First-principles data

* ordered WSe1.25Te0.75 (space group P3m1, No. 156), -2.25% uniaxial strain parallel to [1-100]: GGA-PBE (remark: doubtful: the gap is so narrow that the bands may be inverted) hole effective mass (harmonic mean over directions) 1.234 m0
* Ti2GaSeS2 (space group C2, No. 5), +2.4% uniaxial strain parallel to [010]: GGA-PBEsol V/N 16.4 Å^3/atom
* ordered Ge0.25Si0.75 (space group P-4m2, No. 115): LAK C33 161.9 GPa, C44 83.16 GPa
* Fe2Ru3Ni3 (space group Pmmm, No. 47), +1.2% uniaxial strain parallel to [010]: PET-OMat-S (machine-learned potential) V/N 12.2 Å^3/atom
* W3MoS8 (space group P-6m2), -0.5% uniaxial strain along [1-100]: PBE+D3(BJ) mean transverse strain ε_trans 0.086 %
* spinel zinc manganite, +2.4% strain along the [001] axis, no transverse cell relaxation: GGA-PBE (remark: not the ground state) max. atomic spin moment m_s 3.835 Bohr magnetons
* Zn3Ga (space group Immm, No. 71), biaxially strained by -1% in the (001) plane: GGA-PBE V/N 16.4 Å^3/atom
* LaPdFeGe2 (space group F222, No. 22), biaxially strained by -1.6% in the (001) plane: GGA-PBEsol average DOS within approximately ±0.4 eV of the Fermi level 0.770 states/eV per atom, max. atomic spin moment m_s 2.070 Bohr magnetons, ΔE vs. the undeformed cell 4.698 meV per atom, mean in-plane stress σ_∥ (positive = tensile) -2.411 GPa